Calculated properties

At the DD-r2SCANH level, SiSSe (space group Ima2) shows a calculated smallest direct gap of 4.786 eV.

At the HISS level, Ag2MgSiS4 (space group I-4) shows a calculated smallest direct gap of 3.800 eV, a hole mass (harmonic mean over directions) of 1.031 m_e, a shear modulus (Hill average) of 19.51 GPa, a Young's modulus (Hill average) of 53.00 GPa, an elastic constant C11 of 80.73 GPa and an elastic constant C12 of 52.19 GPa.

According to LC-ωPBE, Ni3Ti2ZrSi3 (space group P3m1) has a calculated smallest direct gap of 5.685 eV.

According to GW (G0W0 from r2SCAN), In4CdP4Se (space group R3m) (sheared by +3.6% between the [1-100] and [11-20] axes) has a calculated smallest direct gap of 1.104 eV.